Simulation summary

Compound; Case; Method; Remark; O 1s core ionization energy (relative to the vacuum level of the surface with no adsorbate, calibrated using one experimental peak) [eV]; E_B(O 1s) − E_B(substrate O 1s) [eV]
amorphous SiO₂ surface at a coverage of 4.1 Si-CH₃ groups per nm²; "surface O atom (bonded to 2 Si, and to Hf of the adsorbate; 2.4 Å below the adsorbate-free surface's top heavy atom) beside intact adsorbed Hf(OMe)4, areal coverage of 0.69 per square nanometer"; HSE06 ΔSCF on r²SCAN+rVV10 geometries; "its lab check passed, but had no case like this; one small patch, and a learned potential made the glass"; 537.23; -0.04